Computed values

Formula  Symmetry  System  Theory  Remark  Result
CdO3SnZn  P2_1/m  Ga_Zn center, sublattice concentration 1/4  r2SCAN+rVV10  -  energy of substitution -0.2 eV
Hf6PtTe2  P-62m  (10-10) surface, 6.6 Å film  PBEsol  -  work function 3.9 eV
Ag2AlSe4Sr(0 0 1)  I222  d_slab = 11.7 Å  SG4  doubtful: it includes the strain energy of another functional's geometry  specific surface energy 0.4 J m⁻²
black elemental phosphorus  Cmce  Cl_P center, sublattice concentration 1/24  rev-vdW-DF2  doubtful: it relaxed to a cell whose proportions differ from the given one's by over 8%  electronic density of states near the Fermi level (within about 0.4 eV) 0.243 states/eV per atom
Pd5Pt4Zn4  I4/m  -  PBEsol  -  calculated energy gap 0.0 eV
Cr4GeC2As  P-6m2  (11-20) surface, 7.3 Å film  r2SCAN  doubtful: it includes the strain energy of another functional's geometry  specific surface energy 1.7 J m⁻²
O7SeSiSn3  C2  -  MACE-MPA-0 (machine-learned potential)  -  formation energy -1.6 eV per atom
In2Ga2SnO8  C2/m  neutral Sn-on-Ga antisite, 39-atom cell  HSE06  -  calculated width of the largest electronic gap close to EF 3.014 eV; calculated energy gap between occupied and unoccupied states 0.000 eV
ScNi2B  P3212  Fe substituting for Ni, 1 in 18  HSE06  doubtful: the cell isn't fully relaxed  calculated energy gap between occupied and unoccupied states 0.000 eV
InLaMg2Si  I4mm  -  HSE06  doubtful: it includes the strain energy of another functional's geometry  formation energy -0.4 eV per atom
Ta2Nb2Ru  I4/mmm  -  r2SCAN  -  formation energy -0.3 eV per atom
IrCuO4  I41md  -  LDA  -  electronic density of states near the Fermi level (within about 0.4 eV) 0.589 states/eV per atom